HfN$_4$Ti$_7$Zn$_4$ (#39) (distant pair) was studied in HSE, where its N(E) within ~0.4 eV of E$_F$ equals 0.339 states/eV per atom.
The (100) surface of Sn2HgBi2 (P-1) (17.6 Å film) was studied in HSE, where its theoretical band gap equals 0.00 eV.
Cs4KH5 (R-3m) was studied in PET-OMat-S (machine-learned potential) (remark: without LO-TO splitting), where its top zone-centre optical mode equals 653 1/cm.
Within r2SCAN+D3(BJ), Sc$_\text{W}$ in Ba$_2$O$_5$W (#62) (1 out of 4) is found to have a total spin magnetic moment of the cell of 3 Bohr magnetons and a maximum local spin moment of 0.869 Bohr magnetons.